First-principles data

Q: What does r2SCAN meta-GGA give for the Ti–Ti solute pair (both atoms on Ir lattice sites) in cubic Ir (#225) (separated by 2.86 Å, their lattice sites by 2.72 Å, 4 host atoms adjacent to both, 108-site supercell)?
A: The change in the relaxation volume on pairing is 0.4 Å³, the largest displacement of a host atom is 0.03 Å, the Bader charge of Ti is 1.55 e, the shortest Ti-Ir distance is 2.65 Å and the displacement of Ti off the lattice site is 0.07 Å.

Task: estimate the LAK result for F_O in an amorphous-Al2O3 stack between TaN(001) electrodes carrying 4.8×10¹⁴ additional O per cm² (site in the amorphous Al2O3 film with 3 Al bonds, 8.9 Å from the electrode's outermost plane at interface 1, 8.0×10¹³ cm⁻²) (remark: one site in one model; includes a wider rearrangement of the stack; a lone defect's would differ; not checked against measurements).
Answer: formation energy at the electrode's Fermi level (against F2 molecules and O2 molecules) 0.92 eV